Calculated properties

| Compound | Space group | Method | Result |
|---|---|---|---|
| Fe3Mn | Pm-3n, No. 223 | r²SCAN | λ at the reflectance dip 510 nm; reflectivity at the dip 53 % |
| C17H13N | C2/c, No. 15 | r2SCAN+rVV10 shifted to the HSE06 gap | RI (long-wavelength limit) 1.86; ε∞ 3.47; refractive index at 589 nm 1.93; double refraction at long wavelengths 0.471; birefringence (λ = 589 nm) 0.554; νd 16 |
| As4Ir3La2Mg | P-4m2, No. 115 | r²SCAN | imaginary part of the interband dielectric function at 3 eV 13; imaginary part of the interband dielectric function at 5 eV 9.1 |
| Ce2Li3ScSe6 | C2/m, No. 12 | HSE06 | calculated band gap 2.43 eV |
| Bi2In5Mg12 | C2/m, No. 12 | r²SCAN | electronic density of states at the Fermi level N(EF) 0.39 per eV per atom |
| P3Pt7Sr2Ta | I-4m2, No. 119 | HSE06 | calculated electronic band gap Eg with SOC included 0.00 eV |
| Li3ScTe6Y2 | C2/m, No. 12 | r2SCAN+rVV10 | mean Li Bader volume 4.2 Å³; mean Y Bader volume 16.1 Å³; mean Sc Bader volume 12.0 Å³; mean Te Bader volume 45.6 Å³ |
| BaCuNiSb2 | I-4m2, No. 119 | r²SCAN | width of the hyperbolic frequency range 0.00 eV; mean interband ε″ (800–2500 nm) 24 |